Calculated properties

LiTlZnSe2 [C2/m], neutral Zn-on-Tl antisite, 30-atom cell, from the pure elements by LDA (remark: doubtful: it includes the strain energy of another functional's geometry) → formation enthalpy 1.4 eV
In4Ga2N5As [No. 1], neutral vacant N site (Va_N) (site 4 of 5), vs. pure elements, 24 atoms/cell by PBEsol → formation enthalpy 0.8 eV
Sc4GeSe3 [No. 139], neutral N at an interstitial site (N_i), vs. pure elements, 32 atoms/cell by mBEEF (remark: doubtful: it includes the strain energy of another functional's geometry) → formation enthalpy 0.0 eV
Al5P2AsSb2 [No. 44], neutral As antisite on the Sb site (As_Sb), vs. pure elements, 70 atoms/cell by optB86b-vdW (remark: doubtful: it includes the strain energy of another functional's geometry) → formation enthalpy -0.8 eV
In4Ga3AlSb8 [No. 8], neutral In antisite on the Ga site (In_Ga) (site 3 of 3), vs. pure elements, 32 atoms/cell by r²SCAN → formation enthalpy -0.1 eV
Ti5Ru4Ga [No. 123], neutral Ru antisite on the Ga site (Ru_Ga), vs. pure elements, 40 atoms/cell by PET-OMAD-S (machine-learned potential) → formation enthalpy -0.6 eV
BaCuCrAs2 [No. 119], neutral Cr antisite on the Cu site (Cr_Cu), vs. pure elements, 25 atoms/cell by r²SCAN → formation enthalpy 0.1 eV
r-boron nitride, neutral H at an interstitial site (H_i), 50-atom supercell, B-rich conditions by OFR2 (remark: doubtful: it includes the strain energy of another functional's geometry) → formation enthalpy 3.2 eV
TiPdNiGa [No. 216], neutral vacant Ga site (Va_Ga), vs. pure elements, 32 atoms/cell by r²SCAN → formation enthalpy 2.4 eV
Cu2CdSnS3Se [No. 8], neutral Sn antisite on the S site (Sn_S) (site 1 of 2), vs. pure elements, 32 atoms/cell by r²SCAN → formation enthalpy 2.7 eV
BaZnCl4 [No. 60], neutral vacant Ba site (Va_Ba), vs. pure elements, 24 atoms/cell by PBEsol → formation enthalpy 10.1 eV
Co2AgCu [No. 139], neutral vacant Ag site (Va_Ag), vs. pure elements, 36 atoms/cell by r²SCAN → formation enthalpy 1.0 eV
SrRhF6 [No. 166], neutral H at an interstitial site (H_i), vs. pure elements, 24 atoms/cell by PBEsol → formation enthalpy -0.6 eV
GeSi3 [Pmmn], neutral Si vacancy (next to 1 Ge and 3 Si), 32-atom cell, Si-rich by LDA → formation enthalpy 3.5 eV
Zr2Ti3NbN6 [P3m1], neutral Nb-on-Ti antisite (site 3 of 3), 48-atom cell, from the pure elements by r²SCAN → formation enthalpy 1.4 eV
Ga2Al3P5 [No. 119], neutral O at an interstitial site (O_i), vs. pure elements, 50 atoms/cell by MS0 (remark: doubtful: it includes the strain energy of another functional's geometry) → formation enthalpy -2.1 eV